Computed values

ferroelectric orthorhombic hafnia, missing Hf atom, total spin moment of 0 μB in the -2 charge state and 1 μB in the -3 charge state, with a metastable structure in the -2 charge state; HISS (remark: a lower electronic state was found; one charge is never the lowest (negative U); the carrier changes its orbital on the way; one vibration describes it poorly; such barriers missed their lab check, and real ones can be far lower); Marcus capture barrier (electron capture at charge -2): 0.03 eV; classical capture barrier from the configuration-coordinate curves (hole capture at charge -3): 0.23 eV; Marcus capture barrier (hole capture at charge -3): 0.23 eV
4H-silicon carbide, Mg substitutional on Si next to a missing C atom, C_h–Si_k site pair, total magnetization 0 μ_B (q = 0) and 1 μ_B (q = -1); DD-r2SCAN (remark: such barriers missed their lab check, and real ones can be far lower); Marcus capture barrier (electron capture at charge 0): 0.25 eV; Marcus capture barrier (hole capture at charge -1): 1.87 eV
diamond cubic Si (Fd-3m), Pt on Si's site next to Sn on Si's site, net spin 0 μB at charge +2 and 1 μB at charge +1; DD-r2SCAN (remark: such barriers missed their lab check, and real ones can be far lower); Marcus capture barrier (electron capture at charge +2): 1.99 eV; classical capture barrier from the configuration-coordinate curves (hole capture at charge +1): 0.01 eV; Marcus capture barrier (hole capture at charge +1): 0.01 eV
beta-silicon nitride, C at an interstitial site, total spin moment of 1 μB in the -1 charge state and 0 μB in the -2 charge state, with a metastable structure in the -1 charge state; HISS (remark: such barriers missed their lab check, and real ones can be far lower); Marcus capture barrier (hole capture at charge -2): 0.79 eV
alpha-gallium(III) nitride, Mo at an interstitial site, total spin moment of 2 μB in the +4 charge state and 3 μB in the +3 charge state, with a metastable structure in the +4 charge state; HSE06 (remark: such barriers missed their lab check, and real ones can be far lower); Marcus capture barrier (electron capture at charge +4): 1.29 eV; classical capture barrier from the configuration-coordinate curves (hole capture at charge +3): 0.06 eV; Marcus capture barrier (hole capture at charge +3): 0.06 eV
corundum (aluminum oxide), Au at an interstitial site, total spin moment of 0 μB in the +1 charge state and 1 μB in the 0 charge state, with a metastable structure in the +1 charge state; r2SCAN (remark: one charge is never the lowest (negative U); such barriers missed their lab check, and real ones can be far lower); Marcus capture barrier (electron capture at charge +1): 0.26 eV; Marcus capture barrier (hole capture at charge 0): 1.95 eV
β-Ga2O3 (C2/m), interstitial N, net spin 1 μB at charge +2 and 2 μB at charge +1, in a metastable form at charge +2; r2SCAN (remark: the host also self-traps holes; from an extrapolated curve; such barriers missed their lab check, and real ones can be far lower); Marcus capture barrier (hole capture at charge +1): 0.10 eV
low quartz (silicon dioxide), Bi substitutional on Si, μ$_{tot}$(q = 0) = 1 μB, μ$_{tot}$(q = -1) = 0 μB; HISS (remark: other motions may carry the capture; one vibration describes it poorly; such barriers missed their lab check, and real ones can be far lower); Marcus capture barrier (electron capture at charge 0): 2.18 eV
IGZO (P2/m), Re substitutional on Ga, ordered cations, spin moment of 1 μB in the +3 charge state and 2 μB in the +2 charge state; r2SCAN (remark: such barriers missed their lab check, and real ones can be far lower); Marcus capture barrier (electron capture at charge +3): 0.07 eV; classical capture barrier from the configuration-coordinate curves (hole capture at charge +2): 0.05 eV; Marcus capture barrier (hole capture at charge +2): 0.05 eV
alpha-germanium, Ge vacancy next to H at an interstitial site, μ$_{tot}$(q = -2) = 1 μB, μ$_{tot}$(q = -3) = 0 μB; HSE06 (remark: less sure for a partly filled level; other motions may carry the capture; such barriers missed their lab check, and real ones can be far lower); Marcus capture barrier (hole capture at charge -3): 1.38 eV
zinc-blende SiGe (F$\bar{4}$3m), Pd substitutional on Si, ordered alloy, total magnetic moment 0 μB for q = 0 and 1 μB for q = -1; HISS (remark: the same atoms are lower as another defect; the spin is unsure; the carrier changes its orbital on the way; other motions may carry the capture; such barriers missed their lab check, and real ones can be far lower); Marcus capture barrier (electron capture at charge 0): 0.17 eV